ZnInAsTe [R3m], (11-20) surface, 10.7 Å film
functional: DFT-r2SCAN
ionization energy: 5.3 eV

SnS [Cmc2_1], free-standing 2D crystal, N = 5 layers
functional: DFT-r2SCAN
ionization energy: 4.7 eV
experiment: SnS (Pnma): ionisation energy 4.71 eV (single crystal, 300 K, XPS)

SrGeSe3 [C2/m], (001) surface, 18.8 Å film
functional: r2SCAN+D3(BJ)
ionization energy: 5.1 eV

LiF2H(10-10) surface [R-3m], 5.2-Å-thick slab
functional: DFT-r2SCAN
ionization energy: 8.8 eV

Pb4O2SBr2 [C2/m], free-standing 2D crystal, N = 2 layers
functional: DFT-HSE06
ionization energy: 5.9 eV

SrMg2P2O8 [P-3], (10-11) surface, 3.9 Å film
functional: DFT-r2SCAN
ionization energy: 6.8 eV

Hf3S2Se2Te2 [C2], sheet, 2 layers
functional: rev-vdW-DF2
ionization energy: 5.4 eV

KBiS2 [P-3m1], (10-10) surface, 10.5 Å film
functional: DFT-PBEsol
ionization energy: 5.0 eV

Rb2MoO2S2 [C2/c], (001) surface, 4.2 Å film
functional: MGGAC
ionization energy: 6.0 eV

Fr2RbNbTe4(100) surface [I-42m], 18.4-Å-thick slab
functional: DFT-HSE06
remark: doubtful: the cells may differ in a second way, such as a distortion that only some of them made, so their differences needn't come from the stated change
ionization energy: 5.2 eV

KAuO2(100) surface [Cmcm], 4.3-Å-thick slab
functional: r2SCAN+D4
ionization energy: 3.7 eV

AgGaTe2(010) surface [P2_1/c], 8.2-Å-thick slab
functional: DFT-HSE06
ionization energy: 5.7 eV

Al2Se3 [P3m1], free-standing 2D crystal, N = 2 layers
functional: HLE17
remark: doubtful
ionization energy: 8.1 eV

GaTeSiAs [P3m1], free-standing 2D crystal, N = 2 layers
functional: r2SCAN+D4
remark: doubtful
ionization energy: 5.6 eV

As2OS2 [P1], free-standing 2D crystal, N = 2 layers
functional: HSE06+D3
ionization energy: 6.2 eV

ZrTaN3(100) surface [Pnma], 11.4-Å-thick slab
functional: r2SCAN+D3(BJ)-ATM
ionization energy: 5.7 eV